DFT results

An O atom (neighbours Ga at 1.80 Å (which has 4 O), Zn at 1.92 Å (4 O), Zn at 1.98 Å (5 O)) in amorphous form of InGaZnO4 (defect-free quenched configuration #8, spectral broadening 1 eV, measured ZnO peak used as the energy calibration standard) was studied in r2SCAN with a full core hole (remark: such values missed their lab check; a learned potential made the glass), where its onset of the O K-edge absorption (where the cross-section reaches 0.25 Mb) equals 532.00 eV, its centroid of the O K-edge absorption (over 528 to 548 eV) equals 538.90 eV, its peak energy of the O K-edge absorption (1st of 2 peaks) equals 534.3 eV and its peak energy of the O K-edge absorption (2nd of 2 peaks) equals 542.0 eV.